Calculated properties

Task: estimate the r2SCAN meta-GGA result for Ni4Pt5 in C2/m.
Answer: maximum ρλ over the transport axes 9.50 ×10⁻¹⁶ Ω m² and spin polarization of the current 18 %

Task: estimate the r2SCAN meta-GGA result for TiV5W4 in P4/mmm.
Answer: total DOS at the Fermi energy calculated with SOC 0.95 per eV per atom and cohesive energy E_c including the spin-orbit interaction 5.85 eV/atom

Task: estimate the r2SCAN with spin–orbit coupling result for C12H14N2O3S in P-1.
Answer: SOC-corrected r2SCAN band gap 2.48 eV

Q: What does r2SCAN+rVV10 give for Na₃Pb₂NpSe₆ in C2/m, no. 12?
A: The on-site magnetic moment m_Np is 2.97 μ_B.

Task: estimate the r2SCAN+rVV10 result for CoPt₂Te₆ in P3̄1m, no. 162.
Answer: average volume per atom 24 Å^3/atom

Task: estimate the r2SCAN meta-GGA result for NiCu₆Zn₅ in Immm, no. 71.
Answer: intraband plasma frequency 7.14 eV, rms band velocity at the Fermi level 9.00 ×10⁵ m/s, ρ_0λ product 9.03 ×10⁻¹⁶ Ω m², lowest Drude plasma frequency 6.52 eV, ħω_p (max) 7.70 eV and product of resistivity and electron mean free path along the most favourable axis 7.91 ×10⁻¹⁶ Ω m²

Q: What does r2SCAN+rVV10 give for CsBa₂PaS₅ in Immm, no. 71?
A: The hole effective mass along b is 0.64 m0, the hole mass parallel to the c-axis is 7.8 m0 and the hole effective mass along [100] is 11 m0.

Task: estimate the r2SCAN meta-GGA result for Zr₆RuPt in I4/mmm, no. 139.
Answer: modulus of rigidity 44.5 GPa, elastic modulus 119 GPa, Poisson coefficient 0.34, mass per unit volume 8.57 g/cm³, bulk modulus 121 GPa and Ranganathan–Ostoja-Starzewski anisotropy index 0.53

Task: estimate the r2SCAN with spin–orbit coupling result for K₃AgNp₂O₉ in P3̄m1, no. 164.
Answer: valence-band spin splitting 0.00 meV, linear-in-k valence-band spin-splitting parameter 0.00 eV Å, spin splitting of the conduction band 0.00 meV and spin-splitting parameter α of the conduction band 0.00 eV Å

Task: estimate the r2SCAN meta-GGA result for Mg₂Pd₅ZnB₂ in P4/mbm, no. 127.
Answer: L* value 79, CIELAB a* (+ red, − green) 4, CIELAB b* 4 and metric chroma C*_ab 6

Task: estimate the r2SCAN meta-GGA result for Ba2Al3Ge in Pmm2.
Answer: enthalpy of formation -0.4 eV/atom

Q: What does r2SCAN meta-GGA give for CsPtWO6 in Imma?
A: The minimum W–O interatomic distance is 1.89 Å, the minimum Pt–O interatomic distance is 1.94 Å and the minimum Cs–O interatomic distance is 3.13 Å.

Q: What does r2SCAN+rVV10 give for C14H18N4O2S2Si in C2?
A: The electron DOS effective mass is 6.0 m0, the N_C (300 K) is 3.7e+20 cm⁻³, the energy separation to the next conduction band is 0.30 eV, the effective mass of a hole (m*_h) is 4.1 m0, the m_dh* is 7.9 m0 and the effective density of states in the valence band at 300 K is 5.6e+20 cm⁻³.

Task: estimate the r2SCAN meta-GGA result for MgAg₄Zn₄ in I4/mmm, no. 139 (remark: metallic, and in good metals electrons carry most of the heat).
Answer: Wiedemann–Franz estimate of κ_e at T = 300 K 120 W/m·K, B/G 3.84, longitudinal wave speed c_L 3.90 km s⁻¹, transverse sound velocity 1.71 km s⁻¹, mean sound velocity v_m 1.93 km s⁻¹, characteristic Debye temperature Θ 229 K and κ_L,min 0.64 W/m·K

Q: What does r2SCAN meta-GGA give for PdAuF₄ in C2/c, no. 15?
A: The intraband plasma frequency is 1.18 eV, the rms band velocity at the Fermi level is 1.68 ×10⁵ m/s, the ρ_0λ product is 74.1 ×10⁻¹⁶ Ω m², the lowest Drude plasma frequency is 0.13 eV, the ħω_p (max) is 1.80 eV and the product of resistivity and electron mean free path along the most favourable axis is 34.5 ×10⁻¹⁶ Ω m².

Q: What does r2SCAN+rVV10 give for AgCuZnGeTe₄ in I4̄, no. 82?
A: The number of electrons in occupied 4d states per Ag atom is 9.9, the E_F-referenced center of mass of the occupied Ag 4d partial DOS is -4.37 eV, the number of electrons in occupied 3d states per Cu atom is 9.8, the E_F-referenced center of mass of the occupied Cu 3d partial DOS is -2.51 eV, the number of electrons in occupied 3d states per Zn atom is 10 and the E_F-referenced center of mass of the occupied Zn 3d partial DOS is -7.54 eV.

Q: What does r2SCAN+rVV10 give for CsKGa2Br8 in R-3?
A: The average QTAIM charge of Cs is 0.87 e, the average QTAIM charge of K is 0.86 e, the average QTAIM charge of Ga is 1.41 e and the average QTAIM charge of Br is -0.57 e.

Task: estimate the r2SCAN meta-GGA result for Y₈RhGa₂ in C2/m, no. 12.
Answer: maximum ρλ over the transport axes 41.2 ×10⁻¹⁶ Ω m²

Q: What does r2SCAN+rVV10 give for InGeAsS in P3m1, no. 156?
A: The m_e* in the ab plane is 0.21 m0 and the electron effective mass along the c axis is 0.28 m0.

Q: What does r2SCAN meta-GGA give for YNiB₄ in I4/mmm, no. 139?
A: The optical reflectivity R at 450 nm is 43 %, the optical reflectivity R at 550 nm is 48 %, the optical reflectivity R at 633 nm is 50 % and the optical reflectivity R at 650 nm is 51 %.

Q: What does r2SCAN meta-GGA give for Ta₃Ru₂Rh in P4/mmm, no. 123?
A: The imaginary part of the dielectric constant due to interband transitions at 3 eV is 24 and the imaginary part of the dielectric constant due to interband transitions at 5 eV is 15.

Q: What does r2SCAN meta-GGA give for Mo₂RuPd in I4/mmm, no. 139?
A: The L* value is 85, the CIELAB a* (+ red, − green) is 0.00, the CIELAB b* is 0.00 and the metric chroma C*_ab is 0.00.

Q: What does r2SCAN meta-GGA give for Fe₈Ge in I4/mmm, no. 139?
A: The mean Bader basin volume V_Bader of Fe is 11.8 Å^3 and the mean Bader basin volume V_Bader of Ge is 14.6 Å^3.

Q: What does r2SCAN meta-GGA give for Ba₃Ir₂Sn₄ in C2/m, no. 12?
A: The maximum ρλ over the transport axes is 59.6 ×10⁻¹⁶ Ω m².